Computed values

We ran DFT (PBEsol) on the cubic iridium monosilicide (001) surface in P213, no. 198 (4.7 Å slab) and found that its ionization potential is 4.9 eV.
When monoclinic Bi2 Sb2 Se1 Te5 in Pm, no. 6 is calculated with HSE06 hybrid DFT, the theoretical band gap is 0.3 eV.
We ran SevenNet-l3i5 (machine-learned potential) on orthorhombic Pt1 Si2 Ti1 in Pmn21, no. 31 and found that its volume is 16 Å³/atom.
When triclinic As2 S1 Sb2 Se2 Te3 in P-1, no. 2 is calculated with r2SCAN+D3(BJ), the volume is 27 Å³/atom.
We ran DFT (PBEsol) on As substituting for Si (site 4 of 5) in Sn5Ge2Si5 in Pmm2 (1 in 10) and found that its substitution energy is 0.1 eV.
When a sheet of Pt4SSe7 in Pm (2 layers) is calculated with PBE+D3(BJ) (remark: doubtful), the ionization potential is 4.8 eV.
We ran DFT (PBEsol) on tetragonal Hf2 O12 Pb4 Sn1 Ti1 in I4mm, no. 107 and found that its formation energy is -2.3 eV/atom.
We ran DFT-LDA on rhombohedral Al3 Cd2 In1 O8 in R-3m, no. 166 and found that its hole mass (harmonic mean over directions) is 1.732 m_e and its energy of mixing from CdIn2O4 and CdAl2O4 in the Fd-3m structure is 18.33 meV/atom.
We ran DFT (PBEsol) on the (001) surface of RuNiSi2 in P21 (13.7 Å film) and found that its work function is 4.5 eV.
We ran DFT (PBE) on orthorhombic Fe2 Ni3 in Immm, no. 71 and found that its formation energy is -0.1 eV/atom.
We ran r2SCAN meta-GGA on the (001) surface of rock-salt YbS in Fm-3m (17.0 Å film) and found that its surface energy is 0.7 J/m2.
We ran PW91 on the (100) surface of beta-Ga2O3 in C2/m (18.2 Å film) (remark: doubtful: it includes the strain energy of another functional's geometry) and found that its surface energy is 0.6 J/m2.